{"compound": "Rh(CH3C(O)CC(CH3)O)(CO)2 adsorbed on Al/Rh-terminated RhAl(110)", "method": "rev-vdW-DF2", "Bader net charge Q_ads [e]": -1.93, "adsorbate-induced work function change, one adsorbate per 1.77 nm² [eV]": -0.20, "wavenumber of the stiffest harmonic adsorbate mode [1/cm]": 3075}
{"compound": "aqueous conversion of [Sn(C6H4O2)(H2O)2] (distorted seesaw, singlet, ligand bound by 2 phenolic O) to [Sn(C6H4O2)] (bent, singlet, ligand bound by 2 phenolic O)", "system": "balanced by liquid water; ligand, in any protonation state: catecholate", "method": "LC-ωPBE-D3(BJ)/SMD//B3LYP-D4 with no outer waters", "remark": "not checked against measurements", "change in standard Gibbs free energy at 25 °C [kJ/mol]": 8.1}